DFT results

DFT-PBEsol run on Ir2Si [#62], Fe-for-Si substitution, 1 out of 8 finished: energy of substitution = 1.84 eV
DFT-HSE06 run on GeSi7 [#13], As-for-Ge substitution, 1 out of 4 (remark: doubtful: it includes the strain energy of another functional's geometry) finished: energy of substitution = 0.55 eV